DFT results

hexagonal ordered Ge0.75Si0.25 (P6_3mc, #186)
functional: HSEsol
calculated smallest direct gap: 0.688 eV

CuI, two-dimensional crystal
functional: HSEsol
calculated smallest direct gap: 3.377 eV